Computed values

Tl2AsF5 (space group Fmm2)
functional: vdW-DF-cx
volume per atom: 20 Å3/atom

Al₂HgO₄ (space group Fd-3m, #227)
functional: HSE06
computed lowest direct bandgap: 2.95 eV
computed E_gap with SO coupling: 2.86 eV
calculated density: 7.03 g cm⁻³
energy above the convex hull of competing phases: 92 meV per atom

NiLaBN (space group P4/nmm, #129)
functional: r2SCAN+rVV10
formation energy from the elements: -1.1 eV per atom

CsCl-type TlBr, carriers: electrons
functional: a model fitted to full electron-phonon transport (PBEsol, on bands fitted to HSE06's, with spin-orbit coupling)
maximum n-type power factor (direction-averaged, from a model fitted to full matrix elements): 2.1 μW/(cm K²)

Rh₂Ge₃Te₃ (space group R-3, #148)
functional: r2SCAN
formation energy from the elements: -0.4 eV per atom

NbZnCsTe₄ (space group I-4, #82)
functional: r2SCAN
static ε_r: 10

TiScN₂ (space group R-3m, #166)
functional: r2SCAN
second-largest principal plasma energy ħω_p as a fraction of the largest: 1

AlSrSiH (space group P3m1, #156)
functional: a fit to the RPA's screening (on r2SCAN's bands)
screening parameter: 1.19 Å⁻¹